First-principles data

crystal & system & functional & remark & result \\
\hline
dissociation of adsorbed CH₃OH into adsorbed CH₂OH and H on CO-precovered Ir(211) (9.1 CO per nm²) & 1.09 nm² surface supercell & harmonic transition-state theory on RPBE//rev-vdW-DF2 & - & base-10 logarithm of the reaction probability per incident gas molecule at 300 °C, if not blocked by the layer -18.5 \\
reaction Ru(Me-amd)2(CO)2* → Ru(CH3NC(CH3)NCH2)(Me-amd)(CO)2* + H* on Ru(0001) precovered with 5.0 CH3 per nm² & 1.59 nm² cell, Me-amd: N,N'-dimethylacetamidinate & harmonic transition-state theory on r2SCAN+rVV10//rev-vdW-DF2 & the same calculation in rev-vdW-DF2 missed its lab check on clean surfaces' barriers; any barrier to entering the layer is left out; may be too fast, as any rise to the separated fragments isn't counted & base-10 logarithm of the reaction probability per incident gas molecule at 300 °C, if not blocked by the layer 0.0 \\
reaction Mo(PhMe)2* → Mo(cyclo[C(CH2)CHCHCHCHCH])(PhMe)* + H* on Mo(110) precovered with 9.1 H per nm² & 1.75 nm² surface supercell & harmonic transition-state theory on r2SCAN+rVV10//rev-vdW-DF2 & the same calculation in rev-vdW-DF2 missed its lab check on clean surfaces' barriers; any barrier to entering the layer is left out; may be too fast, as any rise to the separated fragments isn't counted & base-10 logarithm of the reaction probability per incident gas molecule at 300 °C, if not blocked by the layer 0.0 \\
reaction Rh(Me-amd)(CO)2* → Rh(Me-amd)(CO)* + CO* on Rh(111) precovered with 10.2 Si per nm² & 1.57 nm² cell, Me-amd: N,N'-dimethylacetamidinate & harmonic transition-state theory on RPBE//rev-vdW-DF2 & the barrier may be too high, as the path starts above the reactants' lowest state; may be too fast, as any rise to the separated fragments isn't counted & log10 of the reaction probability per incident gas molecule at 300 °C -0.2 \\
reaction AlH3(N(CH3)3)* → AlH3* + N(CH3)3* on Al/Sc-terminated Al3Sc(111) precovered with 2.5 acac per nm² & 2.03 nm² cell, acac: acetylacetonate & harmonic transition-state theory on r2SCAN+rVV10//rev-vdW-DF2 & the same calculation in rev-vdW-DF2 missed its lab check on clean surfaces' barriers; the barrier may be too high, as the path starts above the reactants' lowest state; may be too fast, as any rise to the separated fragments isn't counted & base-10 logarithm of the reaction probability per incident gas molecule at 300 °C, if not blocked by the layer -9.5 \\
dissociation of adsorbed NH₃ into adsorbed NH₂ and H on the N-covered, Si-terminated NbSi₂(101̄2) surface (5.9 N nm⁻²) & 1.53 nm² surface supercell & harmonic transition-state theory on optB88-vdW//rev-vdW-DF2 & the same calculation in rev-vdW-DF2 missed its lab check on clean surfaces' barriers; the layer has a lower arrangement that the search missed; the surface itself rearranges; counts from the reactant's rearranged layer; the top may be too high, as its layer is in a higher form than the reactant's; any barrier to entering the layer is left out & base-10 logarithm of the reaction probability per incident gas molecule at 300 °C, if not blocked by the layer -3.6 \\
dissociation of adsorbed SiH₃N(CH₃)₂ into adsorbed SiH₂N(CH₃)₂ and H on the Mo-covered, Si-terminated Mo₃Si(110) surface (17.7 Mo nm⁻²) & 1.35 nm² surface supercell & harmonic transition-state theory on rev-vdW-DF2 & this method missed its lab check on clean surfaces' barriers; the saddle is mainly another motion than the bond's breaking; may be too fast, as any rise to the separated fragments isn't counted & log10 of the reaction probability per incident gas molecule at 300 °C 0.0 \\
decomposition of adsorbed Ti(CH₃)Cl₃ to adsorbed Ti(CH₃)Cl₂ and adsorbed Cl on silicon-terminated C54 TiSi₂(111) with 5.9 preadsorbed iodine atoms per square nanometer & 1.36 nm² surface supercell & harmonic transition-state theory on rev-vdW-DF2 & this method missed its lab check on clean surfaces' barriers; the layer has a lower arrangement that the search missed; any barrier to entering the layer is left out; may be too fast, as any rise to the separated fragments isn't counted & base-10 logarithm of the reaction probability per incident gas molecule at 300 °C, if not blocked by the layer -4.5 \\
surface reaction Al(CH₃)₂Cl(ads) → Al(CH₃)₂(ads) + Cl(ads) on Al/Ni-terminated NiAl(110) initially covered with PF₃ at 3.2 per nm² & 0.94 nm² surface supercell & harmonic transition-state theory on rev-vdW-DF2 & this method missed its lab check on clean surfaces' barriers; no saddle was found on the path; may be too fast, as any rise to the separated fragments isn't counted & base-10 logarithm of the reaction probability per incident gas molecule at 300 °C, if not blocked by the layer -0.2 \\
reaction Ni(CH2CHCH2)(Cp)* → Ni(cyclo[CCHCHCHCH])(CH2CHCH2)* + H* on Ni-terminated δ-Ni2Si(100) (axes b < a < c) precovered with 22.9 Ni per nm² & 1.05 nm² surface supercell & harmonic transition-state theory on optB88-vdW//rev-vdW-DF2 & the same calculation in rev-vdW-DF2 missed its lab check on clean surfaces' barriers; the program warned about an electronic state; may be too fast, as any rise to the separated fragments isn't counted & log10 of the reaction probability per incident gas molecule at 300 °C 0.0 \\
surface reaction TaI₅* → TaI₄* + I* on silicon-terminated TaSi₂(101̄2) precovered with 3.9 N(CH₃)₂/nm² & 1.53 nm² surface supercell & harmonic transition-state theory on RPBE//rev-vdW-DF2 & the surface itself rearranges; may be too fast, as any rise to the separated fragments isn't counted & base-10 logarithm of the reaction probability per incident gas molecule at 300 °C, if not blocked by the layer -19.4 \\
the reaction WOF4* → WF4* + O* on Si-terminated tetragonal WSi2(112) precovered with 3.2 N(CH3)2 per nm² & 1.24 nm² cell & harmonic transition-state theory on optB88-vdW//rev-vdW-DF2 & the same calculation in rev-vdW-DF2 missed its lab check on clean surfaces' barriers; the barrier may be too high, as the path starts above the reactants' lowest state; the surface itself rearranges; a lower path, on which other bonds change too, may exist; any barrier to entering the layer is left out; only an estimate, as no saddle converged; may be too fast, as any rise to the separated fragments isn't counted; further bonds break past the saddle & base-10 logarithm of the reaction probability per incident gas molecule at 300 °C, if not blocked by the layer -4.7 \\
the reaction AlH(CH3)2* → Al(CH3)2* + H* on Al-terminated θ-CuAl2(001) precovered with 2.2 hfac per nm² & 1.83 nm² cell, hfac: hexafluoroacetylacetonate & harmonic transition-state theory on optB88-vdW//rev-vdW-DF2 & the same calculation in rev-vdW-DF2 missed its lab check on clean surfaces' barriers; the layer has a lower arrangement that the search missed; counts from the reactant's rearranged layer; the search may have missed a lower arrangement of the layer & base-10 logarithm of the reaction probability per incident gas molecule at 300 °C, if not blocked by the layer 0.0 \\